Crystal, Case, Functional, Remark, Thermochemical onset at 0 K [eV]
the gas-phase dissociative ionization e⁻ + NiCl2(cod) → NiCl(cod) + Cl⁺ + 2 e⁻, "cod: 1,5-cyclooctadiene", PBE0-D3(BJ)//ωB97X-D3(BJ), not checked against measurements; the double hybrid and the other functionals disagree, 15.66